Computed values

Crystal	Symmetry	lab value	Method	E_f [eV atom⁻¹]
Ti8CN4	P-4m2	-	DFT (r2SCAN)	-1.44
ZnCaSi5As	P-3m1, #164	-	DFT (r2SCAN)	-0.29
Zn3K2O4	C2/c, #15	-	r2SCAN+rVV10	-1.62
BaCaSiSe2S2	Pnma	-	DFT (r2SCAN)	-1.70
CsPd3Te2	R-3m	-	r2SCAN+rVV10	-0.22
Pt2Rh7Nb8Li2	I4/mmm, #139	-	DFT (r2SCAN)	-0.48
Sn3Nb2Ti3	P63/mcm, #193	-	DFT (LDA)	-0.29
ScCI	C2/m, #12	-	r2SCAN+rVV10	-0.92
α-tin monoselenide	-	formation enthalpy = -94.1 kJ/mol (298 K)	r2SCAN+rVV10	-0.47
Er2Ru2Tl	Cmmm	-	DFT (r2SCAN)	-0.34
TbRhSn	P-62m	-	DFT (r2SCAN)	-0.97
ThLu3P4	Pm-3m, #221	-	DFT (r2SCAN)	-1.75
Ba2NiSi3	P-62m	-	DFT (r2SCAN)	-0.55
SnAuCuZr	P63mc, #186	-	DFT (r2SCAN)	-0.37
BeNiLa4	Amm2, #38	-	DFT (r2SCAN)	-0.04
Sn2Rb2O3	R-3m, #166	-	vdW-DF-cx	-1.51